Simulation summary

rhombohedral SnGeSeTe (R3m), (11-20) surface, 19.1 Å film / r2SCAN+rVV10 / CBM depth below vacuum 4.17 eV
rhombohedral GaAlP2 (R3m), (11-20) surface, 7.8 Å film / LAK / CBM depth below vacuum 4.05 eV